NbMnPd$_{4}$ (space group C2/m, No. 12) | r2SCAN | largest spin moment within a sphere: 4.11 μB